Computed values

| compound | symmetry | system | theory | computed band gap [eV] |
|---|---|---|---|---|
| HfNi₆Zn | P6̄m2, #187 | - | HSE06 hybrid DFT | 0.0 |
| YGeBi(001) surface | Cmcm, #63 | film 10.4 angstroms in thickness | r2SCAN meta-GGA | 0.0 |